First-principles data

- tetragonal Mg2TiO4, (1 1 0) facet, outermost layer half a layer of Mg, subsurface MgTiO3: DFT (r2SCAN) surface energy 1.24 J/m2
- orthorhombic perovskite KCaF3, Nd at the Ca position (Nd_Ca), in the growth that favours it most: r²SCAN with HSE06 band edges formation energy with Fermi level at valence band top (charge +1) -6.43 eV, formation energy with Fermi level at valence band top (charge 0) 1.62 eV, formation energy with Fermi level at valence band top (charge -1) 10.13 eV
- CuAlTeS in I-42d, random solid solution: hybrid DFT (HSE06) theoretical band gap with spin-orbit coupling 2.04 eV
- AgIn2SbTe2 in Cmc2_1, N at the Te position (N_Te): hybrid DFT (HSE06) transition level above valence band (0/-1) 0.07 eV, transition level below conduction band (0/-1) 0.40 eV